Within DFT-LDA, orthorhombic NaIO2H2 [Cmcm] (in the NaIO2F2 lattice) (remark: doubtful) is found to have a harmonic mean of the directional hole effective masses of 2.149 mₑ.
monoclinic Mg2GeSiN4 [P21] was studied in PBE+D3(BJ), where its harmonic mean of the directional hole effective masses equals 1.564 mₑ.
monoclinic In3AlAs4 [Pm] was studied in r²SCAN, where its harmonic mean of the directional hole effective masses equals 0.119 mₑ.
A 2D form of Bi2Te2Se (+0.75% in-plane biaxial strain) was studied in r²SCAN, where its harmonic mean of the directional hole effective masses equals 0.636 mₑ, its E_strain equals 0.826 meV atom⁻¹ and its mean in-plane 2D stress (positive = tensile) equals 0.602 N/m.
GeBi3SbTe7 [P3m1] (-0.75% biaxial strain in the (0001) plane) was studied in DFT-LDA, where its harmonic mean of the directional hole effective masses equals 0.076 mₑ.
monoclinic Rb2SrPbBr6 [P21/c] (-2.4% [100] uniaxial strain) was studied in DFT-LDA, where its harmonic mean of the directional hole effective masses equals 0.502 mₑ.
Within GGA-PBE, Zn2SeTe [P3m1] is found to have a harmonic mean of the directional hole effective masses of 0.227 mₑ.
CuPt-ordered InGaP2 (biaxially strained by -1.5% in the (0001) plane) was studied in PBE+D3(BJ), where its harmonic mean of the directional hole effective masses equals 0.170 mₑ, its E_strain equals 4.985 meV atom⁻¹ and its average in-plane stress (tensile positive) equals -2.369 GPa.